{"formula": "CaHgI₂", "sg": "R3̄m", "case": "(112̄0) surface, slab thickness = 19.7 Å", "xc": "DFT (LDA)", "ionization potential [eV]": 6.10}
{"formula": "GeSi₅", "sg": "P2₁/m", "case": "(010) surface, film thickness: 7.7 Å, termination: H", "xc": "DFT (LDA)", "ionization potential [eV]": 4.79}
{"formula": "KAgSe", "sg": "P4/nmm", "case": "(100) surface, 8.9 Å film", "xc": "PBEsol+D3(BJ)", "ionization potential [eV]": 3.34}
{"formula": "Ba₂SiO₄", "sg": "P2₁/m", "case": "(010) surface, slab thickness = 8.5 Å", "xc": "HSE12s", "ionization potential [eV]": 6.47}
{"formula": "Cs2CeI6", "sg": "Fm-3m", "case": "(111) surface, 13.6 Å film", "xc": "DFT (r2SCAN)", "ionization potential [eV]": 6.05}
{"formula": "ThCl4", "sg": "I41/a", "case": "(001) surface, 12.8 Å film", "xc": "r2SCAN+SOC", "ionization potential [eV]": 8.69}
{"formula": "RbClF", "sg": "I4/mmm", "case": "(100) surface, 7.9 Å film", "xc": "MS-PBEl", "ionization potential [eV]": 5.22}
{"formula": "In₄AlGa₃S₆Se₂", "case": "ultrathin sheet", "xc": "DFT (PBEsol)", "ionization potential [eV]": 6.21}
{"formula": "CsAuS", "sg": "Cmcm", "case": "(100) surface, 10.4 Å film", "xc": "DFT (LDA)", "ionization potential [eV]": 4.29}
{"formula": "RbHS", "sg": "R3m", "case": "(11-20) surface, 15.5 Å film", "xc": "HSE12s", "ionization potential [eV]": 5.37}
{"formula": "In₂AlAs₂Sb", "sg": "I4̄m2", "case": "(100) surface, slab thickness = 10.8 Å", "xc": "hybrid DFT (HSE06)", "ionization potential [eV]": 5.03}
{"formula": "Ca₄N₂BrI", "sg": "R3̄m", "case": "(112̄0) surface, slab thickness = 9.3 Å", "xc": "r2SCAN+rVV10+SOC", "ionization potential [eV]": 3.53}
{"formula": "GaAlS₃", "case": "Ga_Al[0] defect in a sheet, 20-atom simulation cell", "xc": "mTASK", "ionization potential [eV]": 7.14}
{"formula": "MgZn₂Se₂Te", "sg": "Cm", "case": "(010) surface, slab thickness = 6.2 Å", "xc": "DFT (PBEsol)", "ionization potential [eV]": 5.61}
{"formula": "ZrTiI₄", "case": "ultrathin sheet", "xc": "N12", "ionization potential [eV]": 3.82}
{"formula": "Cs₂Po₅", "sg": "C2/m", "case": "(001) surface, slab thickness = 15.9 Å", "xc": "HSEsol", "ionization potential [eV]": 3.52}